crystal, case, theory, remark, result
α-cristobalite SiO2(101) with 4.9 single silanols per nm², "band of the rock of CH3 bonded to N (mixed with the antisymmetric deformation of CH3 bonded to N; the 2nd highest in wavenumber of 5 such; one mode per cell) at the reacting site after the step O-H* + SiMe2(NMe2)2 → O-SiMe(NMe2)2* + CH4, 1.6 nm² cell", r2SCAN+rVV10, not checked against measurements; the product may have lower forms, IR band intensity per simulation cell (electric field along the surface normal) 1.1 km/mol
(2×1)-reconstructed Si(100) surface with each dimer capped by one NH2 and one H and all NH2 on the same side of the row, "band of the antisymmetric N-H stretch of NH2 bonded to Hf and Si (one mode per cell) at the reacting site after the step N-H* + HfCl4 → N-HfCl3* + HCl, simulation cell of 1.2 nm²", PBEsol, "not checked against measurements; the product may have lower forms; rough, from few k-points", in-plane infrared intensity Ix + Iy per cell 52 km/mol